crystal & symmetry & method & result \\
\hline
C₂₀H₃₆N₆NiS₂ & P1̄ & r²SCAN+rVV10 & electron mass (at 3° from c) 34 m_e \\
Li2HgGeO4 & I-42m & r2SCAN & electron density of states mass 0.32 m_e; effective density of conduction states at 300 K 4.4e+18 per cm³; distance to the next conduction band 4.86 eV; hole mass 1.9 m_e; hole density of states mass 5.3 m_e; effective density of valence states at 300 K 3.1e+20 per cm³ \\
Ca2Ag2IrO6 & C2/m & r2SCAN & electron mass (at 9° from [101]) 7.6 m_e; electron mass (along b) 10 m_e; electron mass (at 13° from [10−1]) 12 m_e \\
Ag₂Ca₆Cu & Immm & r2SCAN & nearest neighbours (Ag–Ag) 2.76 Å; nearest neighbours (Ca–Ag) 3.00 Å; nearest neighbours (Ca–Cu) 3.24 Å \\
Cl₅Sc & P2/m & r²SCAN+rVV10 & hole mass (at 7° from a) 7.3 m_e; hole mass (at 7° from the normal to the ab plane) 19 m_e; hole mass (along b) 43 m_e \\
In2CrF5 & C2/m & r²SCAN+U+rVV10 & electron mass (along c) 0.52 m_e; electron mass (normal to the bc plane) 10 m_e; electron mass (along b) 11 m_e \\
MgNi₄O₈Zn & C2/m & r²SCAN+U & elastic constant (C44) 70.1 GPa; elastic constant (C55) 69.1 GPa; elastic constant (C66) 86.1 GPa; elastic constant (C15) 9.3 GPa; elastic constant (C25) -6.6 GPa; elastic constant (C35) 11.9 GPa \\
Cu₅FeO₈ & F4̄3m & HSE06 & computed least direct gap 0.93 eV \\
BaGaMg₃ & P2₁/m & r2SCAN & permittivity at 633 nm (ε1) -4.1; permittivity at 633 nm (ε2) 27 \\
CaGd₂Po₄ & P2/m & r²SCAN+rVV10 & sizes of spin moments (with spin-orbit coupling, Gd) 7.02 μB \\
LuO₆PoRa₂ & Fm3̄m & r2SCAN & absorption of a small sphere in water (400 to 700 nm) 7.6 μm²/μm³; absorption of a small sphere in water (700 to 1350 nm) 2.8 μm²/μm³ \\
Ge₂LaNi & Cmmm & r2SCAN & states at the Fermi level 0.46 per eV per atom \\